| crystal | symmetry | system | method | remark | result |
|---|---|---|---|---|---|
| amorphous HfO2 film surface with an areal OH density of 6.7/nm² | - | reaction O-H* + Ru(cymene)(chd) → O-Ru(cymene)(chd·H)* (Ru(cymene)(chd) = (1,3-cyclohexadiene)(p-cymene)ruthenium), slab cell with a surface area of 1.19 nm² | optB88-vdW//r²SCAN+rVV10 | r2SCAN+rVV10 missed its lab check on barriers; a lower path may exist; one patch of a glass that a learned potential made | activation barrier (from the adsorbed state) 1.12 eV; transition-state energy (relative to the separated reactants) -0.48 eV |
| zinc-blende Ge0.5Si0.5 | - | substitutional zirconium on the silicon site (ZrSi), ordered host, charge-neutral defect with zirconium relaxed off-center, defect density 1E20/cm³ | r²SCAN + T-matrix and Boltzmann transport | this method missed its lab check; the real, disordered material conducts heat much less well | reduction of the lattice thermal conductivity at 300 K 73 %; added thermal resistivity at 300 K 21 m K/kW |
| pristine copper (111) substrate | - | O atom (in ClMoO2; bonded to Mo, and to Cu of the surface; one of 2 alike) of the adsorbed product of the step MoO2Cl2 → MoO2Cl* + Cl*, at a coverage of 1.14/nm² | r²SCAN+rVV10 | the product may have lower forms | bond length O-Mo 1.73 Å; bond length O-Cu (to the surface) 2.08 Å; height above the adsorbate-free surface's top heavy atom 2.2 Å |
| the gas-phase dissociative ionization e⁻ + SiH2ClBr → SiH2Br + Cl⁺ + 2 e⁻ | - | - | r²SCAN-D4//ωB97X-D3(BJ) | not checked against measurements | thermochemical threshold energy at 0 K 17.58 eV |
| diamond cubic Si | Fd-3m | interstitial Ir, charge -1, atom: Si with 4 Si at 2.30 to 2.45 Å and 1 Ir at 2.37 Å, 2.4 Å from the defect | r²SCAN ΔSCF | such values missed their lab check; one k-point can split like atoms by about 0.3 eV; the frozen core may make Si's shifts 10 to 20% too large | core-level Si 2p binding-energy shift (relative to the perfect crystal) -0.44 eV; initial-state part of the Si 2p shift (relative to the perfect crystal) -0.33 eV; final-state (screening) part of the Si 2p shift (relative to the perfect crystal) -0.11 eV |
| TiAl3 | I4/mmm | interstitial oxygen (O_i), another low-energy site, O with 3 Al and 1 Ti neighbors, 1.61 Å from the nearest ideal Al lattice position | r2SCAN | not checked against measurements | relative energy (above r2SCAN's most stable site, which has O next to 3 Al and 2 Ti; without zero-point energy) 0.10 eV |
| chlorine incorporated in place of oxygen in an amorphous InGaZnO4 network quenched at 3 kelvin per picosecond | - | O site with d(O–Zn) = 1.98 Å and d(O–In) = 2.15, 2.17, 2.19 Å in the defect-free cell | HSE06 | a learned potential made the glass; not checked against measurements; one site in one model | reaction energy of filling the O vacancy (negative if favourable) (from ½Cl2, charge 0 when empty and +1 when filled, Fermi level at the conduction band minimum) -1.86 eV; reaction energy of filling the O vacancy (negative if favourable) (from ½Cl2, charge +2 when empty and +1 when filled, Fermi level at the conduction band minimum) -1.26 eV |
| gaseous TaCl4(NHMe) | - | name: tetrachloro(methylamido)tantalum | ωB97X-D3(BJ) | - | shortest Ta-Cl distance (center to ligand) 2.296 Å; longest Ta-Cl distance (center to ligand) 2.334 Å; Ta-N distance 1.935 Å; smallest Cl-Ta-Cl angle 91 degrees; largest Cl-Ta-Cl angle 177 degrees; smallest Cl-Ta-N angle 88 degrees |
| ordered Ge0.25Si0.75 | P-4m2 | substitutional cobalt on the germanium site (CoGe), ordered alloy | r2SCAN | this charge state isn't settled | distance from the Co atom to its nearest neighbour, Si (charge -1) 2.23 Å; displacement of the Co atom from the lattice site (charge -1) 0.02 Å |
| BaTl4 | C2/m | r2SCAN structure, axes b < c < a | PBEsol + Boltzmann transport with a constant relaxation time | the same calculation in r2SCAN missed its lab check on Hall coefficients for a constant mean free path | ordinary weak-field Hall coefficient at 295 K (negative if electron-like) (averaged over directions) 0.628 ×10⁻¹⁰ m³/C |
| gaseous AlBr3(NHMe2)⁺ | - | doublet, cation of: tribromo(dimethylamine)aluminium | ωB97X-D3(BJ) | - | shortest Al-Br distance (center to ligand) 2.198 Å; longest Al-Br distance (center to ligand) 2.328 Å; Al-N distance 1.934 Å; smallest Br-Al-Br angle 77 degrees; largest Br-Al-Br angle 125 degrees; smallest Br-Al-N angle 107 degrees |
| clean (110) surface of tungsten | - | reaction Ru(tmm)(CO)3 → C7H5O3Ru* + H* (by C-H scission; Ru(tmm)(CO)3 = tricarbonyl(trimethylenemethane)ruthenium) at a full inhibitor layer of ethanol (bound by EtOH → C2H5O* + ½ H2; 6.7 per nm²), less one molecule per cell,, A = 1.48 nm², P = 10 Pa | transition-state theory on r²SCAN+rVV10 | not checked against measurements; other bonds change too; the inhibitors move aside, over an unknown barrier; the reference layer relaxed to a lower form; with estimated vibrations | Arrhenius activation energy of the reaction from the adsorbed state (250 °C) 0.36 eV; log10 of the prefactor of the reaction from the adsorbed state in s⁻¹ (250 °C) 10.3; log10 of the rate constant of the reaction from the adsorbed state in s⁻¹ (250 °C) 6.9; log10 of the reverse rate constant in s⁻¹ (250 °C) 8.7; log10 of the reaction probability per collision (250 °C) -7.8 |